First-principles data

According to DFT (PBEsol), HfO6SnSr2 (100) (I4/m) (11.4 Å film) has an E_vac − E_VBM of 6.11 eV. According to PBEsol+U, the (110) surface of Fe2HfF8 (I-42m) (10.4 Å film) has an E_vac − E_VBM of 6.26 eV. According to DFT (PBEsol), the (0001) surface of BaMn3As3 (P63/m) (4.1 Å film) has an E_vac − E_VBM of 4.63 eV. According to DFT (r2SCAN), the (010) surface of In2AlNP2 (Imm2) (9.8 Å film) has an E_vac − E_VBM of 4.66 eV. At the DFT (r2SCAN) level, a (010) thin film of AsGa2P (about 14 Å thick ({11-20} on the underlying hexagonal axes)) shows an E_vac − E_VBM of 5.08 eV. At the SOGGA level, the (010) surface of CaYO4 (Cm) (7.5 Å film) shows an E_vac − E_VBM of 4.94 eV. At the r2SCAN+D3(BJ) level, a 2D slab of BrHSZr (R3m) (1 layer) (remark: doubtful) shows an E_vac − E_VBM of 7.01 eV. At the DFT (LDA) level, a 2D slab of Pt2Se3Te (C2/m) (2 layers) shows an E_vac − E_VBM of 4.92 eV. According to r2SCAN+rVV10, the (110) surface of Rb2KCoH6 (Fm-3m) (8.8 Å film) has an E_vac − E_VBM of 2.99 eV. According to TM, the (110) surface of Cs2Al2P2S (C2/m) (11.2 Å film) has an E_vac − E_VBM of 3.18 eV. According to hybrid DFT (HSE06), a (10-10) thin film of Ag2LaLiP2 (about 15 Å thick (on the ordered crystal's own axes), with Au for the outermost Ag) has an E_vac − E_VBM of 3.75 eV. At the HSE06+D3 level, a 2D slab of PtSe4Ti (C2/m) (1 layer) shows an E_vac − E_VBM of 5.76 eV. At the r2SCAN+rVV10 level, the (100) surface of Pb2SnSe3 (Cmmm) (9.1 Å film) shows an E_vac − E_VBM of 4.23 eV. At the DFT (PBEsol) level, ClSbSr4Te2 (100) (I4/mmm) (16.3 Å film) shows an E_vac − E_VBM of 3.69 eV. At the DFT (r2SCAN) level, Cs2PdS2 (100) (Cmc21) (3.7 Å film) shows an E_vac − E_VBM of 3.42 eV. At the r2SCAN+D3(BJ)-ATM level, MgS2Zn (001) (Pnma) (20.6 Å film) shows an E_vac − E_VBM of 5.88 eV. According to DFT (PBEsol), AgBO2 (001) (C2/c) (9.5 Å film) has an E_vac − E_VBM of 6.36 eV. According to DFT (PBEsol), AsGaIn2Sb2 (100) (I-4m2) (11.0 Å film) has an E_vac − E_VBM of 4.52 eV. At the DFT (r2SCAN) level, a neutral S-on-W antisite in a sheet of WMoS3Se (36-atom cell) (remark: doubtful) shows an E_vac − E_VBM of 5.64 eV. At the DFT (r2SCAN) level, AlBInSb3 (010) (Cm) (8.3 Å film) shows an E_vac − E_VBM of 4.84 eV. At the hybrid DFT (HSE06) level, the (110) surface of La2Si2O7 (C2/m) (17.0 Å film) shows an E_vac − E_VBM of 6.44 eV. At the DFT (PBEsol) level, Na3S4Ta (100) (I-42m) (15.4 Å film) shows an E_vac − E_VBM of 5.46 eV. At the HISS level, CsPdRbSe2 (100) (Imm2) (11.5 Å film) shows an E_vac − E_VBM of 2.74 eV. According to optB86b-vdW, AgS2Y (001) (P-421m) (16.3 Å film) has an E_vac − E_VBM of 5.36 eV.